compound	symmetry	system	functional	remark	result
Ru	P63/mmc	free-standing 0.68 nm thick (11-20) film, thickness: 5 atomic layers, top-side adsorbate: ordered N at 5 atoms/nm², temperature: 300 K, transport direction: [1-100]	r2SCAN	not checked against measurements; magnetic here, unlike the bulk, perhaps spuriously; functionals differ widely on its moments	Sharvin conductance per width GSh/W at a Fermi-level offset of -0.2 eV 6.11 G₀/nm; Sharvin conductance per width GSh/W at a Fermi-level offset of -0.1 eV 5.84 G₀/nm; Sharvin conductance per width GSh/W at a Fermi-level offset of +0.1 eV 5.40 G₀/nm; Sharvin conductance per width GSh/W at a Fermi-level offset of +0.2 eV 5.87 G₀/nm
hydroxylated hexagonal La2O3(0001) surface with 10.0 OH/nm²	-	reaction O-H* + TiCl4 → O-TiCl3* + HCl (first ligand exchange), 1.20 nm² surface cell	RPBE//r²SCAN+rVV10	r2SCAN+rVV10 missed its lab check on barriers; other bonds change too; the products lie above the transition state; the saddle covers only part of the step	energy barrier measured from the adsorbed state 0.25 eV
one gallium atom on free-standing graphene with a six-atom hole (one ring) whose 6 rim atoms each carry one fluorine atom	-	at its adsorption site	r²SCAN+rVV10	this method missed its lab check	atom–sheet distance, measured from the sheet's mid-plane 2.15 Å
bare amorphous Al2O3	-	one impact of a neutral 50 eV Ar atom, incident along the normal, aimed at a point 0.1 Å from the highest Al atom, on a line that passes 0.10 Å from Al 0.5 Å below the top and 1.69 Å from O at the top, slab at 0 K, depths below the host's highest atom, negative above it	r²SCAN molecular dynamics	one trajectory, not a mean; a learned potential made the glass	distance from the projectile to the nearest atom at 39.1 fs 2.50 Å; distance from the projectile to the nearest atom at 65.2 fs 3.03 Å; distance from the projectile to the nearest atom at 89.1 fs 3.00 Å; distance from the projectile to the nearest atom at 113.2 fs 3.27 Å; distance from the projectile to the nearest atom at 136.3 fs 3.58 Å